According to HSE, the (11-20) surface of BeZn4S3Te2 (space group R3m) (7.9 Å film) has a calculated smallest valence-to-conduction band gap at the same k-point of 2.825 eV.
At the HSE level, the (100) surface of AgCu2PSe4 (space group I-42m) (5.7 Å film) shows a calculated smallest valence-to-conduction band gap at the same k-point of 2.452 eV.
At the r2SCAN+D3(BJ) level, RhAsS (001) (space group No. 198) (film 5.8 angstroms in thickness) shows a calculated smallest valence-to-conduction band gap at the same k-point of 0.516 eV.
At the DFT-LDA level, MgPb2S2Se (space group No. 164) shows a calculated smallest valence-to-conduction band gap at the same k-point of 0.692 eV.